crystal, case, functional, remark, estimated final outward KE of escaped HF following a recoil of 1.582 eV [eV], estimated final outward KE of escaped HF following a recoil of 1.734 eV [eV], estimated final outward KE of escaped HF following a recoil of 2.083 eV [eV], estimated final outward KE of escaped HF following a recoil of 2.406 eV [eV]
"β-Si₃N₄ (0001) face with 6.0 NH₂ and 6.0 NH per nm², with HF then added at 1.3 per nm²", "recoil ejection of HF from the surface, outward-normal kick to the whole HF, not covalently bound, F 0.94 Å below the topmost atom, 1.50 nm² surface cell at 0 K", r2SCAN molecular dynamics, not checked against measurements, 0.23, 0.44, 0.82, 1.13